First-principles data

## WAl in Fd-3m, #227
EAM (force field) results
remark: without LO-TO splitting
ω_max(Γ): 264 cm⁻¹